When an O atom (bonded to 2 In and 1 Ga; to 1 In, 1 Ga and 1 Zn without the defect; 2.98 Å from the defect) at an O vacancy holding one H (charge +1; as H on metal; the missing O was bonded to 2 In and 1 Zn; nearest metals Zn at 2.1 Å, In at 2.1 Å, In at 2.1 Å, Ga at 3.0 Å and Zn at 3.5 Å) in InGaZnO₄ quenched into the amorphous state at 3 K ps⁻¹ is calculated with DFT (r2SCAN) (remark: not checked against measurements; a learned potential made the glass; without the cell's charged background, about 0.2 eV higher per unit of positive charge; with the core hole its sign may differ), the initial-state oxygen 1s core-electron binding energy minus its mean value in the film without defects is 0.15 eV and the O 1s binding energy shift in the initial-state approximation, relative to the same atom without the defect is 0.25 eV.